When a C atom (in C10H24N3W; bonded to 3 H and C; 4.8 Å above the adsorbate-free surface's top heavy atom; one of 3 alike) of the adsorbed product of the step O-H* + W(NtBu)2(NMe2)2 → O-W(NtBu)2(NMe2)* + HNMe2 on hydroxyl-covered monoclinic HfO<sub>2</sub>(-111) with OH densities of 2.3 nm⁻² (terminal) and 2.3 nm⁻² (bridging) (coverage 0.76 per nm²) is calculated with r²SCAN ΔSCF on r²SCAN+rVV10 geometries (remark: not checked against measurements; the product may have lower forms), the core-level C 1s binding-energy shift (relative to C bonded to 3 H and C in gaseous W(NtBu)2(NMe2)2) is 0.15 eV, the initial-state part of the C 1s shift (relative to C bonded to 3 H and C in gaseous W(NtBu)2(NMe2)2) is 0.86 eV and the final-state (screening) part of the C 1s shift (relative to C bonded to 3 H and C in gaseous W(NtBu)2(NMe2)2) is -0.71 eV.
When a single tungsten adatom on Ru(0001) whose surface layer is a quarter Ga is calculated with transition-state theory on r²SCAN+rVV10 with PBEsol's prefactor (remark: not checked against measurements; the slab's magnetism may be an artefact; the added element's arrangement is assumed), the site-to-site jump frequency per path along the easiest direction at 25 °C is 1.1e-11 s⁻¹, the site-to-site jump frequency per path along the easiest direction at 100 °C is 5.8e-07 s⁻¹, the site-to-site jump frequency per path along the easiest direction at 250 °C is 0.13 s⁻¹ and the site-to-site jump frequency per path along the easiest direction at 400 °C is 120 s⁻¹.
We ran B3LYP-D4/C-PCM with 12 explicit outer waters on the aqueous [Mn(SO<sub>4</sub>)(H<sub>2</sub>O)<sub>5</sub>]⁺ ion (octahedral, quintet, ligand bound by 1 sulfuryl O; ligand, in any protonation state: sulfate) and found that its mean Mn–O distance to the ligand's sulphuryl O is 1.894 Å, its mean manganese–oxygen distance for inner-sphere water ligands is 2.071 Å, its number of hydrogen bonds donated to outer-sphere water molecules is 7 and its number of H-bonds accepted from outer-shell waters is 4.
When the reaction 2 MoO2F2(g) + 3/2 CH3CH2I(g) → Mo(s) + MoOF4(g) + 3 CO(g) + 3 H2(g) + 3/2 HI(g) is calculated with ωB97M(2) with measured sublimation enthalpies (remark: the same calculation in ωB97M-V missed its lab check), the Δ<sub>r</sub>H(298 K) is 3.91 eV.
When Ge(GeH<sub>3</sub>)(SiH<sub>3</sub>)<sub>2</sub>-H + H2O (aqueous Ge-H cleavage, SiGe cluster model) (3 further explicit waters, in pure water, direct path with no adduct) is calculated with ωB97M-V/C-PCM//B3LYP-D4 (remark: this method missed its lab check; the change with temperature is unreliable; ωB97M-V's barriers for Ge and SiGe are far above those from measured etch rates), the log₁₀(k<sub>TST</sub>/s⁻¹) per bond (pure H₂O, 80 °C) is -20.6 and the log₁₀(k<sub>TST</sub>/s⁻¹) per bond (pure H₂O, 160 °C) is -15.8.
We ran vdW-DF2 on Cl2 adsorbed on bare TiN(111), ending in Ti (coverage 1.08 per nm², reacted: split into 2 × Cl (on Ti), 1 Cl-Cl bond opened) (remark: the same calculation in r2SCAN+rVV10 missed its lab check) and found that its reactive adsorption energy from the gas (negative if exothermic) is -7.56 eV.
When the gas-phase abstraction Ru(EtCp)(dmpd) + F → Ru(CH3C(CH2)CHC(CH2)CH2)(EtCp) + HF (dmpd: 2,4-dimethylpentadienyl) is calculated with ωB97M-V//ωB97X-D3(BJ) (remark: this method missed its lab check on transition metals' reaction enthalpies), the reaction enthalpy ΔH<sub>r</sub> (298 K) is -164.1 kJ mol⁻¹, the ΔG<sub>rxn</sub> (100 °C, 1 bar) is -173.0 kJ mol⁻¹, the ΔG<sub>rxn</sub> (200 °C, 1 bar) is -175.0 kJ mol⁻¹, the ΔG<sub>rxn</sub> (300 °C, 1 bar) is -176.9 kJ mol⁻¹ and the ΔG<sub>rxn</sub> (400 °C, 1 bar) is -178.8 kJ mol⁻¹.
When substitutional iron (Fe_Ga) near the interface in an amorphous Al<sub>2</sub>O<sub>3</sub>-on-InGa<sub>3</sub>Zn<sub>2</sub>O<sub>8</sub> stack, both layers amorphous (0.4 Å into the amorphous InGa3Zn2O8 from interface 1, at a site bonded to 4 O) is calculated with HSE06 (remark: one site in one model; includes a wider rearrangement of the stack; not converged with the cell's size; an unsure charge correction), the effective correlation energy U_eff at charge state +2 is 0.28 eV, the effective correlation energy U_eff at charge state +1 is 0.84 eV and the effective correlation energy U_eff at charge state 0 is 1.35 eV.
When the gas-phase reaction InMe2(NiPr2) → InHMe2 + iPrN=CMe2 is calculated with transition-state theory on PBE0-D3(BJ) (remark: not checked against measurements), the common logarithm of the unimolecular rate coefficient in the high-pressure limit (s⁻¹), 200 °C is 0.0 and the common logarithm of the unimolecular rate coefficient in the high-pressure limit (s⁻¹), 300 °C is 2.4.
We ran r²SCAN ΔSCF on r²SCAN+rVV10 geometries on a surface Si atom (bonded to 3 Si, and to Ta of the adsorbate; 0.2 Å below the adsorbate-free surface's top heavy atom) beside reacted Ta(NtBu)(NEt2)3 (split into C12H29N3Ta (on Si) and C4H10N (on Si)) on clean Si(100)-p(2×2) with buckled dimers (coverage 0.42 per nm²) (remark: its lab check passed, but had no case like this; other products may be lower) and found that its E<sub>B</sub>(Si 2p3/2) (adsorbate-free surface E<sub>vac</sub> = 0, calibrated to one experimental line) is 104.40 eV, its Si 2p3/2 binding energy shift relative to the substrate peak is 0.16 eV, its Si 2p3/2 XPS shift due to initial-state effects, measured from the substrate's own peak is 0.14 eV and its Si 2p3/2 XPS shift due to final-state effects, measured from the substrate's own peak is 0.02 eV.
When Si on Ti's site (in the electrode's outer plane that the polarization points towards; nearest its centre are Si at 0.0 Å, N at 1.8 Å and O at 1.8 Å) in a stack of TiN(111)/o-Hf<sub>0.5</sub>Zr<sub>0.5</sub>O<sub>2</sub>/TiN(111) heterostructure with extra O at an areal density of 5.6 nm⁻² is calculated with PBEsol on r²SCAN geometries (remark: atoms' shifts narrowly missed their lab check; one small model of the interface; the oxide has a head-to-head domain wall), the defect-induced Ti 2p BE shift in the initial-state approximation (one atom, 2.8 Å from the defect center) is 0.09 eV, the defect-induced Ti 2p BE shift in the initial-state approximation (one atom, 2.9 Å from the defect center) is 0.10 eV, the defect-induced Ti 2p BE shift without final-state effects (mean of 3 atoms 3.0 Å from the defect center, lower signed value of the 2 site types there) is -0.10 eV, the initial-state Ti 2p core-level shift (CLS) in binding energy due to the defect for a single atom at 3.0 Å from its centre (higher in value of 2 inequivalent sites there) is 0.01 eV, the defect-induced Ti 2p BE shift in the initial-state approximation (one atom, 3.1 Å from the defect center) is -0.06 eV and the mean defect-induced chemical shift of the titanium 2p binding energy (initial state, 2 atoms at 3.2 Å from the defect centre) is 0.01 eV.
We ran PBEsol on rescaled r²SCAN geometries on a freestanding NW (wire axis ∥ [110], D = 2.03 nm) of Al<sub>3</sub>Sc (scandium trialuminide) in #221 (110 atoms per repeat, as Al82Sc28) (remark: not checked against measurements) and found that its E − E<sub>bulk</sub> per atom (0 K, μ of excess atoms set to that of metallic Sc) is 0.323 eV atom⁻¹ and its excess energy per unit nominal surface area at 0 K with metallic scandium as the reference for surplus atoms is 1.55 J m⁻².
When the ligand transfer F* + SiI(CH3)3 → I* + SiF(CH3)3, which hands I to a top Zn atom (originally bonded to 4 F and 1 O) on fluorinated (10-10) facet of wurtzite-phase ZnO carrying 11.9 F per square nanometre (1.34 nm² cell) is calculated with ωB97M-V//r²SCAN+rVV10 (remark: not checked against measurements; the surface is metastable, as it has a lower form), the ΔE of the deepest bound state found vs. the separated reactants is -2.11 eV and the reaction energy from the most strongly bound state found to the separated products is 0.80 eV.
We ran PBEsol on the band of the rock of CH3 bonded to Si (the 3rd highest in wavenumber of 3 such; one mode per cell) at the reacting site before the step O-SiMe3* + GaMe3 → O-GaMe2* + SiMe4 (earlier: SiMe3(NMe2) binds at O-H and loses NMe2 as HNMe2) on alpha-cristobalite SiO<sub>2</sub> (101) surface carrying 4.9 × 10¹⁴ single silanols/cm² (1.6 nm² cell) (remark: not checked against measurements; less sure, as it couples to atoms that were held) and found that its infrared intensity per cell for polarization perpendicular to the surface is 0.2 km/mol.
When Ir in solid solution in V<sub>2</sub>N (divanadium nitride) in #162 (rich limits set by the pure elements or spontaneous vacancies, ignoring other compounds) is calculated with r2SCAN (remark: not checked against measurements), the V-rich equilibrium activation enthalpy of interstitial diffusion, with its most stable site as the zero of energy is 4.55 eV and the N-rich equilibrium activation enthalpy of interstitial diffusion, with its most stable site as the zero of energy is 6.19 eV.
We ran harmonic transition-state theory on r²SCAN+rVV10//rev-vdW-DF2 on the reaction Hf(N(CH3)2)4(NH3)* → Hf(N(CH3)2)4(NH2)* + H* on Hf/N-terminated HfN(100) (remark: the same calculation in rev-vdW-DF2 missed its lab check on barriers; further bonds break past the saddle) and found that its log10 of the forward rate constant in s⁻¹ at 200 °C is 0.1, its log10 of the forward rate constant in s⁻¹ at 300 °C is 2.4, its log10 of the forward rate constant in s⁻¹ at 400 °C is 4.0 and its log10(k<sub>rev</sub>/s⁻¹) at 300 °C, per site at unit coverages is -18.6.
When a bilayer of α-In2Se3-type Ga2Te3 (fourfold side up) on α-In2Se3-type Ga2Te3 (fourfold side down) in AbBcA AbCcA stacking (sites lettered from the bottom, anions in capitals) is calculated with rev-vdW-DF2 (remark: not checked against measurements; rough, as the gap is nearly or fully closed; a layer's own planes slip at some shifts, so it may keep its form only by symmetry; sensitive to the choice of valence shells), the distance from the top atomic plane of the lower layer to the bottom atomic plane of the upper layer is 4.052 Å.
When the second intermediate of the Ge(OGeH<sub>3</sub>)<sub>2</sub>(OH)–OGeH<sub>3</sub> cluster (modelling GeO<sub>2</sub>) during hydrolytic cleavage of its Ge–O bond in water (3 further explicit waters, in pure water, associative path; at this point: adduct) is calculated with ωB97M-V/SMD//B3LYP-D4, the Wiberg bond index of the Ge–O bond to the leaving group is 0.33, the IAO net charge q(Ge) of the central atom is 1.70 e and the leaving O atom charge (IAO) is -0.78 e.
When an In atom (bonded to 6 O; 3.13 Å from the defect) at an O vacancy (charge 0; the missing O was bonded to 2 In and 1 Ga; nearest metals Ga at 1.6 Å, In at 2.0 Å, In at 2.6 Å, In at 3.1 Å and In at 3.4 Å) in amorphous InGaO_x (In/Ga = 2/1) is calculated with LAK on r²SCAN geometries (remark: such values missed their lab check, which had only other elements; a learned potential made the glass), the ¹¹⁵In nuclear quadrupole coupling constant (C_Q) is 256 MHz.
When a Ga atom (bonded to 3 O and 1 H; to 4 O without the defect; 1.60 Å from the defect) at an O vacancy holding one H (charge +1; as H on metal; the missing O was bonded to 3 Ga; nearest metals Ga at 1.6 Å, Ga at 2.2 Å, Ga at 2.7 Å, Zn at 3.2 Å and Ga at 3.5 Å) in amorphous Ga-Zn oxide (Ga:Zn = 2:1) is calculated with r2SCAN (remark: not checked against measurements; a learned potential made the glass; without the cell's charged background, about 0.2 eV higher per unit of positive charge; with the core hole its sign may differ), the ΔE<sub>B</sub>(Ga 1s, initial state) with respect to the pristine-film Ga average is 0.54 eV and the initial-state gallium 1s core-electron binding energy minus that of the same atom without the defect is 0.27 eV.
When Ir(Me-amd)(CO)2 adsorbed on Ir(111) precovered with 15.5 Zn per nm² (1.61 nm² cell, Me-amd: N,N'-dimethylacetamidinate) is calculated with rev-vdW-DF2, the closest Ir(ads)–Zn(surf) contact is 2.64 Å, the closest N(ads)–Zn(surf) contact is 2.23 Å, the length of the longest Ir-N bond within the adsorbed species is 2.19 Å, the length of the longest C-N bond within the adsorbed species is 1.47 Å, the C–C bond length in the adsorbate is 1.49 Å and the length of the longest Ir-C bond within the adsorbed species is 1.89 Å.
When gallium on the aluminum site near the Al<sub>2</sub>O<sub>3</sub>/Al<sub>0.25</sub>Ga<sub>0.75</sub>N(0001) interface (1.2 Å into the amorphous Al2O3 from interface 2, the N face, (000-1), of Al0.25Ga0.75N against Al2O3, at a site bonded to 1 N + 4 O, Fermi level at the VBM of Al0.25Ga0.75N, against α-Ga and fcc Al) is calculated with HISS (remark: one site in one model; a hybrid's energy for a metal is a doubtful reference; not checked against measurements), the E^f (q = +1) is 1.97 eV and the E^f (q = 0) is 2.78 eV.
When splitting of Ti(CH<sub>3</sub>)Cl* into TiCl* + CH<sub>3</sub>* on the mixed silicon/titanium-terminated Ti<sub>5</sub>Si<sub>3</sub>(0001) surface is calculated with optB88-vdW//rev-vdW-DF2 (remark: this method puts whole depositions too far uphill; the program warned about an electronic state), the Δ<sub>r</sub>E for separately adsorbed species is -0.55 eV.
We ran rev-vdW-DF2//r²SCAN+rVV10 on the reaction In(OH)3* → In vacancy + In(OH)3(g) at a top In atom (originally bonded to 6 F) on InF<sub>3</sub>(01-12) facet (1.17 nm² cell) (remark: not checked against measurements) and found that its E<sub>des</sub> of the etch product is 4.87 eV.
When phosphorus replacing silicon complexed with a silicon-site vacancy (P<sub>Si</sub>–V<sub>Si</sub>) in HfSiO<sub>4</sub> (hafnium silicate) in #141 (charge -3) is calculated with r2SCAN (remark: such values missed their lab check; the frozen core may make Si's shifts 10 to 20% too large), the initial-state shift in Si 2p core-electron binding energy (ΔCEBE) from its perfect-crystal value, for a single atom 1.1 Å from the defect center is -0.49 eV.
We ran r²SCAN on HSE06 geometries on N on O's site next to N on O's site in MgO in Fm-3m (charge +2, spin 1, about D2h symmetry, nucleus: O with 6 Mg at 2.06 to 2.17 Å, 3.41 Å from the atom with the most spin, mean of 8 alike) and found that its eQV_zz/h at the ¹⁷O nucleus is -0.84 MHz and its spin density integrated over the atom's Voronoi cell is 0.003 electrons.
When a bilayer of GaSe-type GaInS2 (S-Ga-In-S from the bottom) on HfSe2 with its upper layer shifted 5/12 of the cell's long diagonal from AbC CbbC stacking (sites lettered from the bottom, anions in capitals, strained to a common lattice, AbC AccA is at 1/3) is calculated with r²SCAN+rVV10 (remark: not checked against measurements), the energy relative to AbC AccA stacking is 9.62 meV per unit cell, the distance from the top atomic plane of the lower layer to the bottom atomic plane of the upper layer is 3.209 Å and the electrostatic potential difference (vacuum above minus vacuum below) is -361.5 mV.
When a surface P atom (bonded to 3 In, and to O of the adsorbate; 0.1 Å below the adsorbate-free surface's top heavy atom) beside adsorbed atomic O on bare InP(110) (coverage 0.68 per nm²) is calculated with r²SCAN ΔSCF on r²SCAN+rVV10 geometries (remark: its lab check passed, but had no case like this), the E<sub>B</sub>(P 2p3/2) (adsorbate-free surface E<sub>vac</sub> = 0, calibrated to one experimental line) is 134.60 eV, the P 2p3/2 binding energy shift relative to the substrate peak is 1.28 eV, the P 2p3/2 XPS shift due to initial-state effects, measured from the substrate's own peak is 0.86 eV and the P 2p3/2 XPS shift due to final-state effects, measured from the substrate's own peak is 0.42 eV.
We ran r2SCAN on palladium replacing tantalum (Pd<sub>Ta</sub>) in Ta<sub>4</sub>N<sub>3</sub> in #139 (vacancy-ordered rock-salt structure, the lowest of the inequivalent sites) and found that its QTAIM atomic charge q(Pd) is -0.38 e, its magnetic moment on the Pd atom is 0 μ_B, its relaxation volume ΔV<sub>rel</sub> is 2.8 Å³, its d<sub>min</sub>(Pd-N) is 2.44 Å and its d<sub>min</sub>(Pd-Ta) is 2.63 Å.
We ran r²SCAN+rVV10 on a loss peak (mostly the umbrella of CH3 bonded to Si) in the infrared difference spectrum (after less before, reacting groups only, field normal to the surface, 20 cm-1 line width) of the step O-SiMe3* + AlMe3 → O-AlMe2* + SiMe4 (earlier: SiMe3(NMe2) binds at O-H and loses NMe2 as HNMe2) on OH-terminated α-Al<sub>2</sub>O<sub>3</sub>(0001) with 15.3 bridging OH nm⁻² (1.4 nm² cell) (remark: not checked against measurements; the product may have lower forms) and found that its IR intensity loss per cell (equivalent single line of the same peak height) is 6.4 km/mol.
When the aqueous peroxyacetic-acid oxidation of the Si-C bond in the SiC-or-SiCO model cluster Si(OH)F<sub>2</sub>-CH<sub>2</sub>SiH<sub>3</sub> (3 further explicit waters, etchant at 1 mol/L, multistep oxidation) is calculated with PBE0-D3(BJ)/SMD//B3LYP-D4 (remark: this method missed its lab check), the ΔG(separated reactants → reactant complex) at 25 °C is 17.8 kJ mol⁻¹, the Gibbs free energy of the first intermediate (adduct) relative to the separated reactants at 25 °C is 54.1 kJ mol⁻¹, the ΔG‡ of TS2 (Si–O bond making with H transfer, 25 °C) measured from the separated reactants is 80.5 kJ mol⁻¹, the ΔG(IM2) relative to isolated reactants (adduct, T = 25 °C) is 47.9 kJ mol⁻¹, the Gibbs energy of the third transition state relative to the separated reactants (C-O forms, Si-C breaks and O-O breaks, 25 °C) is 113.3 kJ/mol and the G(product complex) − G(separated reactants) at 25 °C is -290.9 kJ mol⁻¹.
When a Zn atom (neighbours O at 1.90, 1.92 and 1.92 Å; nearest metal Zn at 3.12 Å; 2.57 Å from the defect) at an O vacancy (charge +2; the missing O was bonded to 1 Ga and 3 Zn; nearest metals Zn at 2.0 Å, Zn at 2.4 Å, Zn at 2.6 Å, Ga at 2.6 Å and Zn at 3.0 Å) in amorphous GaZnO_x (Ga/Zn = 1/5) is calculated with LAK on r²SCAN geometries (remark: such values missed their lab check; a learned potential made the glass), the C_Q(⁶⁷Zn) is 50.0 MHz and the EFG asymmetry parameter η is 0.06.